Cu1 Hf5 Sb3 (21-30) (P6_3/mcm)
functional: r2SCAN meta-GGA
surface energy: 1.39 J/m²

Cd1 Cu2 Ge1 S1 Te3 (10-1) (Cm)
functional: r2SCAN meta-GGA
remark: may be polar
surface energy: 0.41 J/m²

O6 Ru1 Sr2 Ta1 (110) (P2_1/c)
functional: r2SCAN meta-GGA
remark: may be polar
surface energy: 1.36 J/m²

Sc2IrGa (Fm-3m), (331) surface
functional: r2SCAN meta-GGA
surface energy: 1.45 J/m²